Calculated properties

DFT (PBE) gives Ga4AlAs5 in I-4m2 (with the lattice vectors of Ga4AlP5) (remark: doubtful) a mean electron effective mass of 0.30 electron masses.
DFT (PBEsol) gives a sheet of VSe2 a density of states within about 0.2 eV of the Fermi level of 0.843 states/eV per atom.